Computed values

Within SevenNet-l3i5 (machine-learned potential), In2RuZr6 in P-62m (remark: without LO-TO splitting) is found to have a highest zone-center phonon frequency of 167 cm-1.
Within GGA-PBEsol, RhNi2Cr in P4/mmm is found to have a volume of 11.5 Å³/atom.
MgGa2GeN4 in Pmm2 (on the lattice of MgGa2SnN4) was studied in HSE, where its calculated band gap equals 1.81 eV.
Within DFT-LDA, Zn3HgS4 in P3m1 is found to have a calculated band gap of 0.66 eV.
Within PET-MAD-S 1.6 (machine-learned potential), AgLiKF6 in P-31c (remark: without LO-TO splitting) is found to have a highest zone-center phonon frequency of 553 cm-1.
Co2SrSiGe in I4mm (at the lattice parameters of SrRh2SiGe) was studied in HSE (remark: doubtful: the cell isn't fully relaxed), where its calculated band gap equals 0.00 eV.
Within PBEsol+D3(BJ), xenon tetrafluoride in I4/m is found to have a lowest optical phonon at the zone centre (negative if imaginary) of 114.7 cm⁻¹.
Ti3Pd5 in P4/mmm (+1.2% uniaxial strain along [100]) was studied in SOGGA, where its volume equals 14.9 Å³/atom.
Within GGA-PBEsol, Cd2AgMgTe4 in Ama2 is found to have an elastic Debye temperature of 134.2 K.
Pt4NbSe8Te2 in P3m1 (under biaxial strain of +0.8% in the (0001) plane) was studied in r2SCAN+D3(BJ), where its calculated band gap equals 0.00 eV.
In experiments on BeSe (zincblende, F-43m) at ambient pressure, the smallest direct gap is 5.5 eV (direct gap at zone centre). beryllium selenide in P63/mmc (at 6 gigapascals) was studied in HSE, where its calculated smallest direct gap equals 3.394 eV and its hole mass (harmonic mean over directions) equals 0.377 m_e.
Within r²SCAN, CdZnCs4Sb2H2 in Pm (uniaxial strain ε = +1% along [001]) is found to have a mean electron effective mass of 0.43 m_e.